First-principles data

Calculations on the recoil ejection of Se from the surface of single layer of MoSe2 (outermost surface Se, 3-fold coordinated to Mo, kicked straight out along the normal, lateral cell area 1.51 nm², 0 K) with r2SCAN yield a mean length of its Se-Mo bonds to the surface (before the kick) of 2.53 Å, a net Bader charge of the kicked selenium atom prior to recoil of -0.46 e and a mean Bader charge ⟨q_Mo⟩ of its bonding partners before the recoil of 0.91 e.